DFT results

Formula, Space group, Functional, Average volume per atom [Å³/atom]
ZnSrBaB₂O₆, "Cm, no. 8", r²SCAN+D3(BJ), 12.0